Simulation summary

r²SCAN+rVV10 predicts that the reaction O-Hf(NEtMe)3* + HCOOH → O-Hf(NEtMe)2(O2CH)* + HNEtMe (co-reactant's ligand exchange; following O-H* + Hf(NEtMe)4 → O-Hf(NEtMe)3* + HNEtMe; the grafted Hf is bonded to one O and one OH of the surface) on α-cristobalite SiO2(101) with 4.9 single silanols per nm² (1.63 nm² cell) (remark: the saddle may be that of another motion) has a zero-point correction to the activation barrier (from the adsorbed state) of -0.04 eV and a zero-point correction to the transition-state energy (relative to the separated reactants) of 0.03 eV.